Computed values

## (102)-oriented Cu₂BeSiSe₄ surface (I4̄2m), Cu₂BeSiSe₄ termination above Cu₂BeSiSe₄
r²SCAN results
offset of the empty surface band minimum below the bulk CBM: 0.82 eV
half the trace of the surface stress tensor (tensile positive): 0.8 N/m

## (001)-oriented lanthanum oxytelluride surface (I4/mmm), half a plane of Te termination above La
r²SCAN results
offset of the empty surface band minimum below the bulk CBM: 0.24 eV
half the trace of the surface stress tensor (tensile positive): 0.0 N/m